Calculations on an O atom (bonded to 2 In, 1 Ga and 1 Zn; 2.71 Å from the defect) at an O vacancy (charge 0; the missing O was bonded to 2 Ga and 1 Zn; nearest metals Ga at 2.1 Å, Ga at 2.4 Å, Zn at 2.6 Å, In at 3.6 Å and In at 3.6 Å) in amorphous InGaZnO4 of low density (4.75 g/cm³) with HSE06 on r2SCAN geometries (remark: such values missed their lab check; a learned potential made the glass) yield a quadrupole coupling C_Q of ¹⁷O of -3.81 MHz.